First-principles data

(0001)-oriented Sc2SBr2 surface (space group No. 166) by r²SCAN+D4 -> work function Φ 3.96 eV
CeZrPd4Si4 (space group No. 123) by r²SCAN -> largest local moment 0.82 μB, spontaneous magnetization 0.00 T, magnitude of the spin polarization at the Fermi level 0.00 %, min(E_non-FM) − EFM -22 meV per magnetic atom
TaTe3 (space group No. 63) by r²SCAN+rVV10 -> ħω_p,a 4.49 eV, plasma frequency along the b axis 1.42 eV, intraband plasma frequency for c-axis polarisation 2.88 eV, highest Drude plasma frequency along any direction 4.49 eV
W2Fe3P (space group No. 194) by GGA-PBEsol -> calculated energy gap 0.00 eV
Ag3PSe4 (space group Pmn21) by HSE -> V/N 25.3 Å3/atom
Y2MgZn3 (space group No. 164) by r²SCAN -> E_f -0.36 eV/atom
Ag3SnTe3 (space group R-3) by r²SCAN -> E_f -0.07 eV/atom
ilmenite NaBiO3 (space group No. 148) by r²SCAN+U -> calculated min. direct gap 1.86 eV
BaZn2O3 (space group Pna21) by r²SCAN -> K0 91 GPa
(101)-oriented AgCuHgSiS4 surface (space group No. 82) by r²SCAN+rVV10 -> surface formation energy 0.54 J/m2
mcbirneyite (Cu3V2O8) by HSE06, on the structure from r²SCAN+U -> ε_inf 4.37
ScCo (space group Pm-3m) by r²SCAN -> modulus of elasticity in shear 66 GPa, E 163 GPa
Pr2CuFeO6 (space group No. 14) by Boltzmann equation in r²SCAN+U (remark: without scattering by spins) -> lattice thermal conductivity anisotropy κ_max/κ_min at 300 K (r2SCAN+U) 1.32, lattice thermal conductivity along the least conductive direction at 300 K (r2SCAN+U) 4.41 W/m-K, directionally averaged κL at 300 K (BTE, r2SCAN+U) 5.17 W/m-K
(100)-oriented half-Heusler YPtSb surface by r²SCAN (remark: may be polar) -> surface formation energy 1.27 J/m2
Ca2Hf7O16 (space group No. 148) by PBE0 -> calculated energy gap 6.74 eV
Ruddlesden–Popper Ba3Zr2O7 by r²SCAN, quasi-harmonic to first order -> thermal expansion coefficient along the c axis at 300 K calculated with r2SCAN 10.5 ppm/°C